DFT results

When InGeSe in R$\bar{3}$m is calculated with r2SCAN+rVV10, the c-axis lattice thermal conductivity at 300 K from the Boltzmann transport equation with r2SCAN is 1.93 W/(m K), the mean free path above which phonons carry half of the heat at 300 K (Boltzmann transport, r²SCAN) is 94.8 nm, the proportion of heat-carrying phonon scattering due to four-phonon interactions in an r2SCAN BTE calculation at 300 K is 12.9 % and the maximum over directions of the lattice thermal conductivity (LTC) at 300 K using r²SCAN with a dispersion correction is 16.3 W/(m K).
We ran DFT (PBEsol) on a (20$\bar{2}$1)-oriented Zn$_{2}$Mo surface in P6$_{3}$/mmc and found that its surface energy σ is 2.12 J m-2.
When Zn$_{4}$SiO$_{6}$ in I$\bar{4}$ is calculated with hybrid DFT (HSE06), the calculated bandgap is 3.67 eV.
When Sr7Mn4O15 in I4/mmm is calculated with r2SCAN+U, the D$_{calc}$ is 5.50 g cm⁻³ and the E$_{compound}$ − E$_{competing}$ phases is 10 meV/atom.
When IrAsS in Pbca is calculated with r2SCAN+rVV10, the shear modulus μ is 115 GPa and the elastic modulus (E) is 285 GPa.
We ran DFT (r2SCAN) on MoGa$_{2}$N$_{4}$ in R$\bar{3}$ and found that its magnetization M is 0.00 Bohr magnetons per atom.
When W$_{5}$SiB$_{2}$ in I4/mcm is calculated with DFT (r2SCAN), the bulk elastic modulus is 323 GPa.
When zinc silicon arsenide (ZnSiAs$_{2}$) in P$\bar{4}$m2 is calculated with hybrid DFT (HSE06), the atomic volume is 21.6 Å³/atom.